Calculated properties

detachment of acac from SiH$_{3}$ in SiH$_{3}$OC(CH$_{3}$)(CHC(CH$_{3}$)(O))* on Mo(111), with both fragments remaining adsorbed, acac: acetylacetonate by r²SCAN+rVV10//rev-vdW-DF2 (remark: not checked against measurements; a lower, chelated state may have been missed) → ΔE$_{rxn}$ (species adsorbed separately) -2.00 eV
reaction cyclo[C(C(C)2)CHCHC(CH2)CHCH]* → cyclo[C(CC)CHCHC(CH2)CHCH]* + C* on Ru(0001) by RPBE//rev-vdW-DF2 (remark: not checked against measurements) → ΔE$_{rxn}$ (species adsorbed separately) 0.01 eV